Computed values

Crystal; Space group; Theory; Result
N3 Ti2 Zr2; C2/m; r2SCAN; "density 6.17 g/cm³; energy above competing phases -19 meV/atom; cohesive energy 6.78 eV/atom; states at Fermi level 0.47 per eV per atom"
Sr2MgCl6; P-3; r²SCAN+rVV10; "density 3.25 g/cm³; energy above competing phases 40 meV/atom; cohesive energy 4.17 eV/atom"
Ni1 Pt4; R3̄m; r2SCAN; "density 19.10 g/cm³; energy above competing phases 11 meV/atom; cohesive energy 5.55 eV/atom; states at Fermi level 1.01 per eV per atom"
TmV₃₁C₃₁H; Cm; r2SCAN; "density 6.08 g/cm³; states at Fermi level 0.51 per eV per atom"
Al6 Ni1 Si17 Ti12; Amm2; PBEsol; "density 4.12 g/cm³; energy above competing phases 53 meV/atom; states at Fermi level 0.46 per eV per atom"
BiAsO3; P21/c; r²SCAN+rVV10; "density 7.38 g/cm³; energy above competing phases -42 meV/atom; cohesive energy 4.23 eV/atom"
Cu3Mg5TaN6; C2; r2SCAN; "density 4.07 g/cm³; energy above competing phases 229 meV/atom; cohesive energy 4.40 eV/atom"
Au1 Fe1 Se2; Pna2₁; r2SCAN; "density 7.19 g/cm³; energy above competing phases 90 meV/atom; cohesive energy 3.49 eV/atom"